{"compound": "Σ11(332)[1-10] STGB in bcc Mo", "method": "r2SCAN", "remark": "not checked against measurements", "work of separation [J/m²]": 4.58}
{"compound": "clean Si(001)-2×1", "system": "reaction SbH3(g) → SbH2* + H* (dissociative adsorption) at neighbouring atoms of two dimers in one row (bare Ge and bare Ge), 2.36 nm² cell", "method": "r²SCAN+rVV10", "zero-point correction to the reaction energy (from the separated reactants to the product) [eV]": 0.07}
{"compound": "surface reaction Rh(CH3)(CO)2_ads → Rh(CO)2_ads + CH3_ads over Rh(211)", "method": "RPBE//rev-vdW-DF2", "activation barrier from the adsorbed reactant [eV]": 0.03}
{"compound": "gaseous Mo(MeCp)(CO)2(NO)", "system": "name: dicarbonyl(methylcyclopentadienyl)(nitrosyl)molybdenum", "method": "ωB97X-D3(BJ)", "smallest C-Mo-N angle [degrees]": 91, "largest C-Mo-N angle [degrees]": 92, "MeCp-Mo-N angle [degrees]": 131}
{"compound": "a single Mo adatom on bare tetragonal W2N(001), of the β-Mo2N type", "method": "r²SCAN+rVV10", "remark": "this method missed its lab check on barriers; the adatom is metastable, as it's lower once it enters or rearranges the surface; the slab's magnetism may be an artefact; the surface is metastable, as it has a lower form", "hopping diffusion barrier in the easiest direction [eV]": 0.968}
{"compound": "Ag", "space_group": "Fm-3m", "system": "Sn on Ag's site", "method": "r²SCAN + defect scattering theory", "residual resistivity in the dilute limit [μΩ cm per at.%]": 4.32}
{"compound": "dissociation of adsorbed SiCl2I2 into adsorbed SiClI2 and an adsorbed Cl atom on Si-terminated PtSi(011) (axes b < a < c)", "method": "rev-vdW-DF2", "remark": "this method missed its lab check; further bonds break past the saddle", "energy of the transition state relative to the gas-phase reactant [eV]": -0.30}
{"compound": "gas-phase dissociation AlF3(py) → AlF3 + pyridine", "system": "py: pyridine", "method": "PBE0-D3(BJ)//ωB97X-D3(BJ)", "remark": "not checked against measurements", "bond dissociation energy at 0 K [eV]": 1.85}
{"compound": "isolated neutral Au–Tl diatomic system", "system": "lowest electronic state found, relative to the separated-atom limit", "method": "scalar-relativistic CCSD(T)", "remark": "not checked against measurements", "interaction energy (0.45 Å apart) [eV]": 8306.9, "interaction energy (0.9 Å apart) [eV]": 623.6, "interaction energy (1 Å apart) [eV]": 394.0, "interaction energy (1.1 Å apart) [eV]": 254.3}
{"compound": "VAl3", "space_group": "I4/mmm", "system": "(213) surface, outer planes as cut: Al/Al/V/Al at depths of 0.0/0.4/0.7/1.1 Å, axes: 3.8 × 3.8 × 8.3 Å", "method": "r²SCAN+rVV10//rev-vdW-DF2", "remark": "not checked against measurements", "surface energy (at mid-range chemical potentials) [J/m2]": 1.93}
{"compound": "amorphous SiO2 with 4.1 OH per nm²", "system": "band of the Hf-N stretch of N bonded to two C and Hf (mixed with the skeletal bend at N bonded to two C and Hf; the lower in wavenumber of 2 such; one mode per cell) at the reacting site before the step O-H* + O-Hf(C5H5)(NMe2)2* → (O)2Hf(C5H5)(NMe2)* + HNMe2 (earlier: HfCp(NMe2)3 binds at O-H and loses NMe2 as HNMe2), 1.5 nm² cell", "method": "r²SCAN+rVV10", "remark": "not checked against measurements; one small patch, and a learned potential made the glass", "infrared intensity (per cell, field normal to the surface) [km/mol]": 1.4}
{"compound": "TiNiSi-type ScRuSi", "method": "r²SCAN + Boltzmann transport", "remark": "this method missed its lab check; the mean free path is too short for Boltzmann transport to be reliable", "electron mean free path at 295 K, as ρλ over the phonon-limited resistivity (along a) [nm]": 1.84, "electron mean free path at 295 K, as ρλ over the phonon-limited resistivity (along b) [nm]": 2.17, "electron mean free path at 295 K, as ρλ over the phonon-limited resistivity (along c) [nm]": 1.88, "current-weighted electron mean free path at 295 K (along a) [nm]": 2.06, "current-weighted electron mean free path at 295 K (along b) [nm]": 2.39, "current-weighted electron mean free path at 295 K (along c) [nm]": 2.10}
{"compound": "gas-phase reaction Zr(NMe2)3 → Zr(NMe2)2 + NMe2", "method": "a collision-limit estimate on r²SCAN-D4//PBE0-D3(BJ)", "remark": "not checked against measurements; a ground state's spin is unsure", "log10 of an upper bound on the high-pressure rate constant in s⁻¹ (200 °C)": -20.7, "log10 of an upper bound on the high-pressure rate constant in s⁻¹ (300 °C)": -13.8, "log10 of an upper bound on the high-pressure rate constant in s⁻¹ (400 °C)": -8.9}
{"compound": "CH3* adlayer on C49-TiSi2(021) (Si termination, a < c < b)", "system": "periodic surface cell of 1.36 square nanometres", "method": "rev-vdW-DF2", "work function (0.7 per nm²) [eV]": 4.70, "mean Bader charge per adsorbate (0.7 per nm²) [e]": -0.67, "work function (3.7 per nm²) [eV]": 3.97, "mean Bader charge per adsorbate (3.7 per nm²) [e]": -0.67, "work function (5.2 per nm²) [eV]": 3.75, "mean Bader charge per adsorbate (5.2 per nm²) [e]": -0.68}
{"compound": "amorphous InGaZnO4", "system": "O atom (bonded to 2 In and 1 Ga; 3.53 Å from the defect) at an O vacancy holding one H (charge +1; as H on metal; the missing O was bonded to 2 In and 1 Ga; nearest metals Ga at 1.9 Å, In at 2.1 Å, In at 2.7 Å, In at 3.5 Å and In at 3.6 Å)", "method": "r2SCAN", "remark": "not checked against measurements; a learned potential made the glass; without the cell's charged background, about 0.2 eV higher per unit of positive charge; with the core hole its sign may differ", "initial-state O 1s binding-energy shift (relative to its element's mean in the defect-free film) [eV]": 0.03, "initial-state O 1s binding-energy shift (relative to the same atom without the defect) [eV]": 0.04}
{"compound": "hydrogen-free silicon oxycarbide glass with 9 atomic percent carbon (simulated as Si42C10O64)", "system": "reaction Si-C + H2 → Si-H + H-C of one molecule with one Si-C bond, at one 1.92 Å bond picked as typical, with the attacked Si bonded to 2 O and 2 C, and the leaving C to 4 Si at angles of 100°, 110° and 113° to the bond, in the product", "method": "r²SCAN+rVV10", "remark": "the glass is a bond-switching model", "Bader charge of the attacked Si [e]": 3.02, "Bader charge of the leaving C [e]": -2.02, "Bader charge of the molecule's attacking H [e]": -0.69, "Bader charge of the transferred H [e]": 0.05}